Computed values

We ran r²SCAN on cubic RuAl in Pm-3m (compressive loading in the [111] direction, uniaxial stress state) (remark: past the first instability in r2SCAN) and found that its separation of the ruthenium–aluminum neighbours most extended by the load at 12% applied compressive strain is 2.620 angstrom, its separation of the ruthenium–aluminum neighbours most extended by the load at 14% applied compressive strain is 2.629 angstrom, its separation of the ruthenium–aluminum neighbours most extended by the load at 16% applied compressive strain is 2.639 angstrom, its separation of the ruthenium–aluminum neighbours most extended by the load at 18% applied compressive strain is 2.652 angstrom, its separation of the ruthenium–aluminum neighbours most extended by the load at 20% applied compressive strain is 2.667 angstrom and its separation of the ruthenium–aluminum neighbours most extended by the load at 22% applied compressive strain is 2.681 angstrom.